First-principles data

Formula  Symmetry  Case  Functional  Result
plutonium(III) oxysulfide  P$\bar{3}$m1  -  PBEsol+SOC  largest atomic spin magnetic moment 4.550 μB; largest absolute orbital contribution to an atom's magnetic moment 2.120 μB
potassium tetrafluoromanganate(III)  P2$_1$/c  (010) face, 7.7-Å-thick slab  r2SCAN  largest atomic spin magnetic moment 3.381 μB
EuFCl  P4/nmm  (100) face, 8.0-Å-thick slab  PBEsol  largest atomic spin magnetic moment 6.794 μB
double perovskite Ba$_2$ScSbO$_6$  -  germanium replacing antimony (Ge$_\text{Sb}$), on 1 of 4 sublattice sites  r2SCAN+rVV10  largest atomic spin magnetic moment 0.098 μB